DFT results

| crystal | space group | case | theory | result |
|---|---|---|---|---|
| Ta8Os | R-3 | spin-orbit: if heavy | Eliashberg theory (on r2SCAN's linear response, with PBEsol's spin-orbit correction) | coherence length without defects 156.9 nm; spread of the superconducting gap over the Fermi surface in r2SCAN, with any correction for spin-orbit coupling 29 %; product of λ and the phonons' mean square energy in r2SCAN, with any correction for spin-orbit coupling 151 meV² |
| TiTa2Nb2 | C2/m | - | Eliashberg theory (on r2SCAN's linear response, with PBEsol's spin-orbit correction) | coherence length without defects 7.7 nm; product of λ and the phonons' mean square energy in r2SCAN, with any correction for spin-orbit coupling 393 meV²; logarithmic mean energy of the phonons that couple in r2SCAN, with any correction for spin-orbit coupling 13.3 meV |
| Sc6OsBi2 | P-62m | - | Eliashberg theory (on r2SCAN's linear response, with PBEsol's spin-orbit correction) | coherence length without defects 29 nm; product of λ and the phonons' mean square energy in r2SCAN, with any correction for spin-orbit coupling 167 meV²; logarithmic mean energy of the phonons that couple in r2SCAN, with any correction for spin-orbit coupling 9.0 meV |
| HfTi2N3 | Immm | - | Eliashberg theory (on r2SCAN's linear response, with PBEsol's spin-orbit correction) | coherence length without defects 46 nm; product of λ and the phonons' mean square energy in r2SCAN, with any correction for spin-orbit coupling 1054 meV²; logarithmic mean energy of the phonons that couple in r2SCAN, with any correction for spin-orbit coupling 26.6 meV |
| Hf8C3N2 | C2/m | - | r²SCAN | coherence length without defects 3635 nm; London penetration depth without defects in r2SCAN 75 nm; product of λ and the phonons' mean square energy in r2SCAN 409 meV²; logarithmic mean energy of the phonons that couple in r2SCAN 21.5 meV |